{"formula": "ordered In0.5Ga0.5N", "sg": "R3m", "case": "-3.6% biaxial strain in the (0001) plane", "xc": "GGA-PBE", "energy relative to the unstrained structure [meV per atom]": 35.46, "mean biaxial stress (tension positive) [GPa]": -11.85}
{"formula": "ordered Si0.5Ge0.5", "sg": "Ama2", "case": "+0.8% uniaxial strain along [100]", "xc": "GGA-PBEsol", "energy relative to the unstrained structure [meV per atom]": 0.613, "σ_uniaxial (tensile > 0) [GPa]": 1.122}
{"formula": "Sr2TiSnO6", "sg": "P4/mmm", "case": "+2.25% shear strain between [110] and [001]", "xc": "PET-OMat-S (machine-learned potential)", "energy relative to the unstrained structure [meV per atom]": 1.871, "stress in shear [GPa]": 2.033}
{"formula": "TiCuAl2", "sg": "Imm2", "case": "+3% uniaxial strain along [010]", "xc": "EAM (force field)", "remark": "doubtful: it relaxed to a cell whose proportions differ from the given one's by over 8%", "energy relative to the unstrained structure [meV per atom]": 5.132, "σ_uniaxial (tensile > 0) [GPa]": 3.426}
{"formula": "Ta2MoCo9 intermetallic", "sg": "R-3m", "case": "-0.8% uniaxial strain along [0001]", "xc": "EAM (force field)", "energy relative to the unstrained structure [meV per atom]": 0.641, "σ_uniaxial (tensile > 0) [GPa]": -2.077}
{"formula": "ordered MoS0.5Se1.5", "case": "sheet, +0.8% uniaxial strain along a shortest lattice vector", "xc": "Stillinger-Weber (force field)", "energy relative to the unstrained structure [meV per atom]": 0.601, "uniaxial stress (tension positive) [N/m]": 0.780}
{"formula": "N8PbSi5", "sg": "R-3m", "case": "-0.75% biaxial strain in the (0001) plane", "xc": "GFN1-xTB (tight binding)", "energy relative to the unstrained structure [meV per atom]": 1.612, "mean biaxial stress (tension positive) [GPa]": -3.587}
{"formula": "Cu6Ir3Pt intermetallic", "sg": "P-6m2", "case": "-1.2% biaxial strain in the (0001) plane", "xc": "GGA-PBEsol", "remark": "doubtful", "energy relative to the unstrained structure [meV per atom]": 5.811}